Calculated properties

We ran r2SCAN meta-GGA on a boron–carbon defect pair (B_Si–C_N) in sinoite (disilicon dinitride oxide) (in its lowest form at each charge) (remark: not checked against measurements) and found that its lowest principal elastic dipole moment at charge 0 (positive sign: defect expands the lattice) is -24.3 eV, its median of the three elastic dipole tensor eigenvalues for the defect with charge 0 (positive when the crystal tends to expand) is -5.1 eV and its largest principal value of the elastic dipole tensor in charge state 0 (positive for lattice expansion) is 3.3 eV.
We ran r2SCAN meta-GGA on a gallium–nitrogen defect pair (Ga_Zr–N_O) in monoclinic zirconia [P21/c] (in its lowest form at each charge) (remark: the supercell may bias an open shell's anisotropy; not checked against measurements) and found that its lowest principal elastic dipole moment at charge +3 and E_F = E_v (positive sign: defect expands the lattice) is 1.4 eV, its intermediate principal double-force moment of the defect (elastic dipole, positive = expansive), charge +3, Fermi level at the top of the valence band is 8.1 eV and its highest principal component of the elastic dipole tensor, P_max (charge state +3, Fermi level at the valence band maximum, positive for expansion of the host) is 11.1 eV.